Computed values

According to r²SCAN+D3(BJ)-ATM, Cu2Ga2STe3 (C2) has an electron effective mass of 0.10 m₀.
According to DFT-HSE06, NaInSTe (Cc) has a calculated E_g (direct) of 2.396 eV.